## Nb2VMo in Fm-3m
DFT (PBEsol) results
frequency of the lowest Γ-point optical mode (negative values denote imaginary frequencies): 212.0 cm-1

## tetragonal BeCdO2 in #122, at 6 GPa
r2SCAN meta-GGA results
frequency of the lowest Γ-point optical mode (negative values denote imaginary frequencies): 126.1 cm-1
average lattice thermal conductivity at 300 K: 8.880 W/(m K)
κ_ph(300 K) perpendicular to the c axis: 9.142 W/(m K)
lattice thermal conductivity κ_L along c at 300 K: 8.358 W/(m K)
average κ_L at 300 K (isotopically pure): 9.086 W/(m K)

## tetragonal B2CSe in #122, at the lattice parameters of B2CS
r2SCAN meta-GGA results
frequency of the lowest Γ-point optical mode (negative values denote imaginary frequencies): 267.3 cm-1

## tetragonal BiCsF4Fr2H2 in #139
r²SCAN+D3(BJ) results
frequency of the lowest Γ-point optical mode (negative values denote imaginary frequencies): -235.9 cm-1
direction-averaged optical dielectric constant: 2.944
directionally averaged long-wavelength refractive index: 1.716
extraordinary minus ordinary refractive index: 0.265

## BaRaCaSeO6 in F-43m
PET-MAD-S 1.6 (machine-learned potential) results
frequency of the lowest Γ-point optical mode (negative values denote imaginary frequencies): 104.0 cm-1

## monoclinic Hf2In6LaZn3 in #12
MACE-MPA-0 (machine-learned potential) results
frequency of the lowest Γ-point optical mode (negative values denote imaginary frequencies): 44.89 cm-1

## triclinic ClCsHORb in #1, (001) in-plane biaxial strain of -0.75%
r2SCAN meta-GGA results
frequency of the lowest Γ-point optical mode (negative values denote imaginary frequencies): 28.68 cm-1

## rhombohedral K3Rb3S2Se3Te in #146, -1.5% axial strain in the [1-100] direction
DFT (PBEsol) results
frequency of the lowest Γ-point optical mode (negative values denote imaginary frequencies): 30.33 cm-1

## monoclinic AgGeS2Se in #12, (001) in-plane biaxial strain of +1.5%
r²SCAN+D3(BJ) results
frequency of the lowest Γ-point optical mode (negative values denote imaginary frequencies): 29.63 cm-1

## Bi2Br4ICl in Cm
rVV10 results
frequency of the lowest Γ-point optical mode (negative values denote imaginary frequencies): 33.94 cm-1

## In5N2P2As in R3m, +2.4% biaxial strain in the (0001) plane, other dimensions held
PET-MAD-S 1.6 (machine-learned potential) results
frequency of the lowest Γ-point optical mode (negative values denote imaginary frequencies): 36.24 cm-1

## cubic AuCrZr2 in #225
HSE06 hybrid DFT results
remark: doubtful: a missing or small moment may come from starting with too little spin, or none
frequency of the lowest Γ-point optical mode (negative values denote imaginary frequencies): 137.6 cm-1